DFT results

Within PBEsol on HSE06 geometries, the hydrogen–fluorine complex (H_i–F_O) in alpha-quartz GeO2 (space group P3_121) (charge +1, spin 1/2, about C1 symmetry, nucleus: Ge with 3 O at 1.76 to 1.94 Å, part of the defect and with the most spin) (remark: this charge is never the stable one) is found to have a ⁷³Ge NQCC (eQV_zz/h) of -59.5 MHz and an atomic spin population (Voronoi partitioning) of 0.416 electrons.